rev-vdW-DF2 run on clean Mo(110), ordered monolayer of the phosphonic acid C18H39O3P (R-PO(OH)2 → RPO3* + H2, R = octadecyl), molecular coverage 4.09 nm⁻², 2 per periodic cell finished: number of gauche bonds in the tails = 0 per cell, mean number of bonds to the surface = 4 per molecule, mean bond length from the molecule's O to the surface's Mo = 2.18 Å
r²SCAN run on Pca21-phase ZrO2 doped with 6.25% La and 3.12% Ce (cation-site basis) and containing 1.56% compensating O vacancies (O-site basis), fully relaxed, one Zr29La2CeO63 special quasirandom structure (SQS), single-domain, x_1 along the long axis and x_3 along P, with P referenced to fluorite (remark: not checked against measurements) finished: elastic constant C44 = 77 GPa, elastic constant C55 = 66 GPa, elastic constant C66 = 99 GPa
r2SCAN+rVV10 run on single-layer SnS with the SnS structure, biaxial strain ε = -4%, relaxation started from a polar configuration (remark: not checked against measurements) finished: shortest Sn-S distance (Sn with 5 neighbors) = 2.58 Å, longest Sn-S distance (Sn with 5 neighbors) = 3.11 Å
LAK run on SiTa2V3 (P63/mmc), cell and coordinates from the r²SCAN meta-GGA finished: ballistic conductance per area (across the (0001) plane) = 0.687 ×10¹⁵ S/m², ballistic conductance per area (across the (10-10) plane) = 0.501 ×10¹⁵ S/m², ballistic conductance per area (across the (11-20) plane) = 0.511 ×10¹⁵ S/m², ballistic conductance per area (across the (10-11) plane) = 0.568 ×10¹⁵ S/m²
scalar-relativistic PBE0 run on Co–I pair (neutral atoms, isolated), state: lowest found, energy reference: free atoms (remark: not checked against measurements) finished: interaction energy (2.2 Å apart) = -2.544 eV
scalar-relativistic ωB97M-V run on Li–O pair (neutral atoms, isolated), state: lowest found, energy reference: free atoms (remark: not checked against measurements) finished: interaction energy (0.05 Å apart) = 5099.2 eV, interaction energy (0.07 Å apart) = 3284.5 eV, interaction energy (0.1 Å apart) = 1996.7 eV, interaction energy (0.125 Å apart) = 1427.9 eV, interaction energy (0.15 Å apart) = 1063.3 eV, interaction energy (0.2 Å apart) = 631.8 eV
r²SCAN run on amorphous InGaZnO4 of low density (5.24 g/cm³), O atom (bonded to 2 In and 2 Zn at 1.91 to 2.22 Å), defect-free, quenched sample 4 (remark: such values missed their lab check; a learned potential made the glass) finished: quadrupole coupling C_Q of ¹⁷O = 2.75 MHz, field-gradient asymmetry η = 0.60
r2SCAN+rVV10 run on HfO2(-111) (monoclinic, fluorinated, F coverage 18.3 nm⁻²), surface Hf atom (bonded to 3 O and 4 F, and to F of the adsorbate; 2.2 Å below the adsorbate-free surface's top heavy atom) beside reacted F2 (split into 2 × F (on Hf)), adsorbed at an areal density of 0.76/nm² (remark: the surface is metastable, as it has a lower form; other products may be lower) finished: shortest bond length Hf-O = 2.01 Å, longest bond length Hf-O = 2.13 Å, shortest bond length Hf-F = 2.11 Å, longest bond length Hf-F = 2.38 Å, bond length Hf-F (to the adsorbate) = 2.11 Å
PBE0-D3(BJ)//ωB97X-D3(BJ) run on the gas-phase dissociative ionization e⁻ + AuCl(PH3) → Au(PH3) + Cl⁺ + 2 e⁻ (remark: not checked against measurements) finished: thermochemical threshold energy at 0 K = 17.40 eV
r²SCAN run on Zr on Ta's site in amorphous Ta2N, mean over sites (remark: not checked against measurements; a learned potential made the glass; sites were chosen for an easy hop of the host's atom) finished: binding energy to a neighbouring Ta vacancy (positive if they attract) = 0.57 eV, barrier to hop into a neighbouring Ta vacancy = 0.63 eV, activation energy of the vacancy hop relative to Ta's own (barrier difference less binding) = -0.73 eV
ωB97M-V//ωB97X-D3(BJ) run on gaseous GaCl(NMe2), name: chloro(dimethylamido)gallium finished: Ga 4s share of the extra electron's orbital in the relaxed anion = 43 %, Ga 4p share of the extra electron's orbital in the relaxed anion = 24 %, Cl 3p share of the extra electron's orbital in the relaxed anion = 14 %, N 2p share of the extra electron's orbital in the relaxed anion = 8 %, root-mean-square radius of the extra electron's orbital in the relaxed anion = 2.0 Å
r²SCAN run on La-doped m-ZrO2 (P21/c), 18.8 cat% La, with 4.69% compensating O vacancies, stress-free, Zr26La6O61 SQS supercell, one configuration (remark: not checked against measurements) finished: shortest edge of the pseudocubic cell = 5.260 Å, middle edge of the pseudocubic cell = 5.310 Å, longest edge of the pseudocubic cell = 5.396 Å
r2SCAN+rVV10 run on freestanding (111)-oriented ZrO2 thin film 5 cation layers thick, cut from the ferroelectric orthorhombic Pca2_1 phase, polarized along c, with OH⁻ and H⁺ bound to the positive and negative surfaces respectively, each at a coverage of 2 per 46 Å² (remark: not checked against measurements) finished: mean bond length of O bound to 3 cations (at the polarization's negative face) = 2.17 Å, mean Bader charge of O bound to 3 cations (at the polarization's negative face) = -1.34 e, mean bond length of O bound to 4 cations (at the polarization's negative face) = 2.19 Å, mean Bader charge of O bound to 4 cations (at the polarization's negative face) = -1.34 e, mean bond length of OH bound to 2 cations (at the polarization's negative face) = 2.23 Å, mean Bader charge of OH bound to 2 cations (at the polarization's negative face) = -0.72 e
HSE06 on r2SCAN geometries run on amorphous phase of In-Ga-Zn-O with 2:3:1 cation stoichiometry, O atom (bonded to 1 In and 2 Ga; 3.87 Å from the defect) at interstitial H (charge -1; as a hydroxyl; nearest metals Zn at 2.4 Å, In at 2.5 Å, In at 2.5 Å, In at 2.6 Å and In at 2.9 Å) (remark: such values missed their lab check; a learned potential made the glass; metals trap two of the electrons, and in HSE06 such forms are almost never as stable as charge +1; includes a lasting rearrangement of the glass) finished: quadrupole coupling C_Q of ¹⁷O = 5.97 MHz
rev-vdW-DF2 run on an adlayer of CHC on Co(0001), 0.85 nm² cell (remark: not checked against measurements) finished: mean formation energy per adsorbate (1.2 per nm², against CH4(g) and H2(g)) = 2.36 eV, mean formation energy per adsorbate (2.4 per nm², against CH4(g) and H2(g)) = 2.38 eV, mean formation energy per adsorbate (3.5 per nm², against CH4(g) and H2(g)) = 2.41 eV, mean formation energy per adsorbate (4.7 per nm², against CH4(g) and H2(g)) = 2.47 eV, mean formation energy per adsorbate (5.9 per nm², against CH4(g) and H2(g)) = 2.72 eV, mean formation energy per adsorbate (7.1 per nm², against CH4(g) and H2(g)) = 2.85 eV
PW6B95-D3(BJ)//ωB97X-D3(BJ) run on reactant complex of the gas-phase abstraction Ir(MeCp)(cod) + OH → Ir(cyclo[C(CH2)CHCHCHCH])(cod) + H2O, doublet; cod: 1,5-cyclooctadiene (remark: not checked against measurements) finished: enthalpy at 298 K relative to the separated reactants = -62.7 kJ/mol